DFT results

LuScTcAu (space group P4/nmm, No. 129); GGA-PBEsol; computed band gap 0.00 eV